Calculated properties

the reaction Ru(cymene)(chd)* → Ru(cyclo[C(CH(CH3)2)CHCHC(CH2)CHCH])(chd)* + H* on Ru(0001) precovered with 7.5 O per nm² (1.59 nm² cell, chd: 1,3-cyclohexadiene, cymene: p-cymene) was studied in rev-vdW-DF2, where its C-H separation at the saddle point for the dissociating bond equals 1.57 Å, its ν‡ (magnitude of the imaginary frequency, fixed slab) equals 945 1/cm, its net charge on the adsorbate at the saddle point (Bader partitioning) equals 0.24 e and its ΔZPE‡ (forward) equals -0.19 eV.
Within rev-vdW-DF2, the reaction Ir(MeCp)(cod)* → Ir(cyclo[C(CH2)CHCHCHCH])(cod)* + H* on Ir(211) precovered with 7.7 O per nm² (1.82 nm² cell, cod: 1,5-cyclooctadiene) is found to have a C-H separation at the saddle point for the dissociating bond of 1.51 Å, a ν‡ (magnitude of the imaginary frequency, fixed slab) of 901 1/cm, a net charge on the adsorbate at the saddle point (Bader partitioning) of 0.60 e and a ΔZPE‡ (forward) of -0.11 eV.
the reaction HCOOH* → COOH* + H* on Rh(111) precovered with 1.9 acac per nm² (1.57 nm² cell, acac: acetylacetonate) was studied in rev-vdW-DF2, where its C-H separation at the saddle point for the dissociating bond equals 1.42 Å, its ν‡ (magnitude of the imaginary frequency, fixed slab) equals 547 1/cm, its net charge on the adsorbate at the saddle point (Bader partitioning) equals -0.25 e and its ΔZPE‡ (forward) equals -0.14 eV.